Calculated properties

Compound & Case & Theory & Remark & Result \\
\hline
isolated neutral V–Ge atom pair & pair energy minus the sum of the isolated-atom energies, lowest state found & scalar-relativistic ωB97M-V & not checked against measurements & interaction potential at an internuclear distance of 0.25 Å 7938.5 eV; interaction potential at an internuclear distance of 0.3 Å 5152.3 eV; interaction potential at an internuclear distance of 0.35 Å 3539.1 eV; interaction potential at an internuclear distance of 0.4 Å 2508.6 eV; interaction potential at an internuclear distance of 0.45 Å 1739.9 eV; interaction potential at an internuclear distance of 0.5 Å 1232.8 eV \\
isolated neutral Li–Br atom pair & pair energy minus the sum of the isolated-atom energies, lowest state found & scalar-relativistic LDA & not checked against measurements & interaction potential at an internuclear distance of 0.35 Å 634.7 eV; interaction potential at an internuclear distance of 0.4 Å 467.0 eV; interaction potential at an internuclear distance of 0.45 Å 347.6 eV; interaction potential at an internuclear distance of 0.5 Å 259.9 eV; interaction potential at an internuclear distance of 0.6 Å 148.9 eV; interaction potential at an internuclear distance of 0.7 Å 89.61 eV \\
isolated neutral V–Re atom pair & pair energy minus the sum of the isolated-atom energies, lowest state found & scalar-relativistic LDA & not checked against measurements; lacks spin-orbit coupling, which matters here & interaction potential at an internuclear distance of 1.6 Å -4.483 eV; interaction potential at an internuclear distance of 1.8 Å -6.413 eV \\
isolated neutral Zr–Os atom pair & pair energy minus the sum of the isolated-atom energies, lowest state found & scalar-relativistic r2SCAN & not checked against measurements; r2SCAN's free Zr atom has a configuration that isn't the lowest in CCSD(T); lacks spin-orbit coupling, which matters here & interaction potential at an internuclear distance of 1.1 Å 132.3 eV; interaction potential at an internuclear distance of 1.2 Å 77.95 eV; interaction potential at an internuclear distance of 1.3 Å 44.39 eV; interaction potential at an internuclear distance of 1.4 Å 23.55 eV; interaction potential at an internuclear distance of 1.5 Å 10.71 eV; interaction potential at an internuclear distance of 1.6 Å 2.963 eV \\
isolated neutral S–Zn atom pair & pair energy minus the sum of the isolated-atom energies, lowest state found & scalar-relativistic CCSD(T) & not checked against measurements & interaction potential at an internuclear distance of 0.2 Å 9094.0 eV; interaction potential at an internuclear distance of 0.25 Å 5678.8 eV; interaction potential at an internuclear distance of 0.3 Å 3683.9 eV; interaction potential at an internuclear distance of 0.35 Å 2471.1 eV; interaction potential at an internuclear distance of 0.4 Å 1724.8 eV; interaction potential at an internuclear distance of 0.45 Å 1250.7 eV \\
isolated neutral Se–Ag atom pair & pair energy minus the sum of the isolated-atom energies, lowest state found & scalar-relativistic PBE0 & not checked against measurements & interaction potential at an internuclear distance of 0.7 Å 762.5 eV; interaction potential at an internuclear distance of 0.8 Å 470.7 eV; interaction potential at an internuclear distance of 0.9 Å 291.0 eV; interaction potential at an internuclear distance of 1 Å 178.3 eV; interaction potential at an internuclear distance of 1.1 Å 110.0 eV; interaction potential at an internuclear distance of 1.2 Å 68.66 eV \\
an isolated pair of neutral V and Te atoms & lowest electronic state found, relative to the separate atoms & scalar-relativistic Hartree-Fock & not checked against measurements & interaction potential at an internuclear distance of 2.2 Å 0.185 eV \\
an isolated pair of neutral Ar and Xe atoms & lowest electronic state found, relative to the separate atoms & scalar-relativistic CCSD(T) & the same calculation in r2SCAN missed its lab check on noble gases' repulsion below 80 eV & interaction potential at an internuclear distance of 2.6 Å 1.448 eV; interaction potential at an internuclear distance of 2.8 Å 0.734 eV; interaction potential at an internuclear distance of 3 Å 0.354 eV; interaction potential at an internuclear distance of 3.25 Å 0.126 eV; interaction potential at an internuclear distance of 3.5 Å 0.033 eV; interaction potential at an internuclear distance of 3.75 Å -0.002 eV \\
isolated neutral Fe–Pd atom pair & pair energy minus the sum of the isolated-atom energies, lowest state found & scalar-relativistic CCSD(T) & not checked against measurements; less sure, as one determinant describes the pair poorly & interaction potential at an internuclear distance of 1.2 Å 45.22 eV; interaction potential at an internuclear distance of 1.5 Å 10.33 eV; interaction potential at an internuclear distance of 1.6 Å 5.473 eV \\
isolated neutral W–Tl atom pair & pair energy minus the sum of the isolated-atom energies, lowest state found & scalar-relativistic Hartree-Fock & not checked against measurements & interaction potential at an internuclear distance of 1 Å 343.6 eV; interaction potential at an internuclear distance of 1.1 Å 220.5 eV \\
an isolated pair of neutral Li and Pt atoms & lowest electronic state found, relative to the separate atoms & scalar-relativistic PBE0 & not checked against measurements; lacks spin-orbit coupling, which matters here & interaction potential at an internuclear distance of 1.3 Å 5.598 eV; interaction potential at an internuclear distance of 1.4 Å 3.015 eV; interaction potential at an internuclear distance of 1.5 Å 1.320 eV; interaction potential at an internuclear distance of 1.6 Å 0.152 eV; interaction potential at an internuclear distance of 1.8 Å -1.614 eV \\
isolated neutral Mg–Co atom pair & pair energy minus the sum of the isolated-atom energies, lowest state found & scalar-relativistic Hartree-Fock & not checked against measurements & interaction potential at an internuclear distance of 0.45 Å 879.9 eV; interaction potential at an internuclear distance of 0.5 Å 647.7 eV; interaction potential at an internuclear distance of 0.6 Å 376.2 eV; interaction potential at an internuclear distance of 0.7 Å 233.4 eV; interaction potential at an internuclear distance of 0.8 Å 146.8 eV; interaction potential at an internuclear distance of 0.9 Å 91.35 eV \\
an isolated pair of neutral Cd and Ta atoms & lowest electronic state found, relative to the separate atoms & scalar-relativistic r2SCAN & not checked against measurements; lacks spin-orbit coupling, which matters here & interaction potential at an internuclear distance of 1.1 Å 163.4 eV; interaction potential at an internuclear distance of 1.2 Å 106.0 eV; interaction potential at an internuclear distance of 1.3 Å 69.63 eV; interaction potential at an internuclear distance of 1.4 Å 46.15 eV; interaction potential at an internuclear distance of 1.5 Å 30.79 eV; interaction potential at an internuclear distance of 1.6 Å 20.63 eV \\
isolated neutral Co–Sr atom pair & pair energy minus the sum of the isolated-atom energies, lowest state found & scalar-relativistic Hartree-Fock & not checked against measurements & interaction potential at an internuclear distance of 1.2 Å 45.57 eV; interaction potential at an internuclear distance of 1.3 Å 31.01 eV; interaction potential at an internuclear distance of 1.4 Å 22.08 eV; interaction potential at an internuclear distance of 1.5 Å 16.00 eV; interaction potential at an internuclear distance of 1.6 Å 12.06 eV; interaction potential at an internuclear distance of 1.8 Å 7.483 eV \\
isolated neutral Fe–Au atom pair & pair energy minus the sum of the isolated-atom energies, lowest state found & scalar-relativistic Hartree-Fock & not checked against measurements & interaction potential at an internuclear distance of 0.8 Å 432.9 eV; interaction potential at an internuclear distance of 0.9 Å 260.3 eV; interaction potential at an internuclear distance of 1 Å 162.6 eV; interaction potential at an internuclear distance of 1.1 Å 105.3 eV; interaction potential at an internuclear distance of 1.2 Å 70.55 eV; interaction potential at an internuclear distance of 1.3 Å 47.56 eV \\
isolated neutral Rh–Bi atom pair & pair energy minus the sum of the isolated-atom energies, lowest state found & scalar-relativistic CCSD(T) & not checked against measurements & interaction potential at an internuclear distance of 1 Å 319.6 eV; interaction potential at an internuclear distance of 1.1 Å 207.5 eV \\